DFT results

With LAK, we obtain for a Ti vacancy in a stack of monoclinic HfO2(010) between TiN(001) electrodes with 3.7 more O per nm² (4.2 Å inside the electrode from interface 1, at a site bonded to 6 N, 9.4×10¹³ per cm²) (remark: one site in one model; only its sign was checked against measurements) a shift of the electron barrier (positive if the effective work function rises) of -0.01 eV.
With LAK, we obtain for H interstitial in an electrode/dielectric/electrode stack of (001)-oriented monoclinic HfO2 between TaN(001) (N = 7.5×10¹³ cm⁻², 1.8 Å from the electrode's outermost plane at interface 1) (remark: one site in one model; includes a wider rearrangement of the stack; only its sign was checked against measurements) a shift of the electron barrier (positive if the effective work function rises) of 0.04 eV.
With DFT-PBEsol, we obtain for interstitial H in a TiN(001)/m-ZrO2(010)/TiN(001) stack with an excess of 5.5 O per nm² (N = 9.2×10¹³ cm⁻², 2.0 Å from the electrode's outermost plane at interface 1) (remark: one site in one model; only its sign was checked against measurements) a shift of the electron barrier (positive if the effective work function rises) of -0.09 eV.
Calculations on interstitial F in a stack of orthorhombic Hf0.5Zr0.5O2 between TiN(111) electrodes (N = 6.3×10¹³ cm⁻², 1.1 Å from the electrode's outermost plane at interface 1) with LAK (remark: one site in one model; the oxide holds a little charge at the Fermi level; only its sign was checked against measurements) yield a shift of the electron barrier (positive if the effective work function rises) of -0.01 eV.
Calculations on N-for-O substitution in a monoclinic HfO2(010) stack with W(110) electrodes on both sides (1.5 Å from the outermost electrode layer at interface 1, site with 1 Hf + 2 W nearest neighbours, areal density 9.4×10¹³ cm⁻²) with DFT-PBEsol (remark: one site in one model; the defect moves or rebonds away from this site; includes a wider rearrangement of the stack; only its sign was checked against measurements) yield a shift of the electron barrier (positive if the effective work function rises) of 0.05 eV.
Calculations on the Cl_O defect in an MIM stack of orthorhombic Hf0.5Zr0.5O2 between W(001) electrodes (2.3 Å from the outermost electrode layer at interface 1, site with 2 Hf + 1 W nearest neighbours, areal density 7.5×10¹³ cm⁻²) with DFT-PBEsol (remark: one site in one model; includes a wider rearrangement of the stack; the oxide holds a little charge at the Fermi level; only its sign was checked against measurements) yield a shift of the electron barrier (positive if the effective work function rises) of 0.16 eV.
Calculations on C substituting for O in a stack of amorphous Al2O3 sandwiched between TaN(001) electrodes, with 4.8 nm⁻² of excess O (2.1 Å from the outermost electrode layer at interface 1, site with 2 Al + 1 Ta nearest neighbours, areal density 8.0×10¹³ cm⁻²) with DFT (r2SCAN) (remark: one site in one model; only its sign was checked against measurements) yield a shift of the electron barrier (positive if the effective work function rises) of 0.13 eV.
Calculations on Cl_i in the Mo(110)/a-Al2O3/Mo(110) stack with 6.2 excess O per nm² (N = 8.9×10¹³ cm⁻², 2.2 Å from the electrode's outermost plane at interface 1) with DFT-PBEsol (remark: one site in one model; includes another atom's leaving its site; another form of the defect shifts it differently; only its sign was checked against measurements) yield a shift of the electron barrier (positive if the effective work function rises) of 0.34 eV.